First-principles data

1. aqueous Si-Ge scission with NH₂O⁻ as the etching species (Si(GeH₃)₂(OH)-GeH₃ cluster for SiGe), 3 extra explicit H2O, [etchant] = 1 M, associative pathway: ωB97M-V/C-PCM//B3LYP-D4 (remark: this method missed its lab check; the change with temperature is unreliable; ωB97M-V's barriers for Ge and SiGe are far above those from measured etch rates) decadic logarithm of the Eyring–Polanyi rate per bond in s⁻¹ at 80 °C with etchant at 1 mol dm⁻³ 7.0
2. wet-etch step in which HF in water breaks the Hf-O bond of the HfO₂ cluster model Hf(OH)₃-OHf(OH)₃, 4 additional explicit water molecules, 1 M etchant, pathway in which the metal first binds the incoming group: ωB97M-V/C-PCM//B3LYP-D4 (remark: this method missed its lab check; the change with temperature is unreliable; the metal has fewer neighbors than in many solids, so may react far more easily than its film; the metal may hold too few waters; ωB97M-V's barriers on metals are below measured ones; forms with a further bridge, which can be much lower, were left out) decadic logarithm of the Eyring–Polanyi rate per bond in s⁻¹ at 80 °C with etchant at 1 mol dm⁻³ 2.9